Calculated properties

Formula; System; Method; Remark; Quadrupole coupling C_Q of ⁷¹Ga [MHz]
amorphous InGaZnO4 (cooled at 270 K/ps); "Ga atom (bonded to 5 O; 3.12 Å from the defect) at interstitial H (charge -1; as a hydroxyl; nearest metals In at 2.6 Å, In at 2.7 Å, Ga at 2.8 Å, In at 2.8 Å and In at 3.0 Å)"; HSE06 on r2SCAN geometries; "such values missed their lab check; a learned potential made the glass; metals trap two of the electrons, and in HSE06 such forms are almost never as stable as charge +1; includes a lasting rearrangement of the glass"; -17.9